DFT results

We ran r2SCAN+U on NiAlCrO4 [P21] and found that its highest magnetic moment on any atom is 2.44 Bohr magnetons, its magnetization is 0.17 T and its FM stabilisation energy against the most favourable competing order is -37 meV per magnetic atom.
When Ra3Cd2O3S2 [R3m] is calculated with r2SCAN, the O-p weight at the VB edge is 81 %.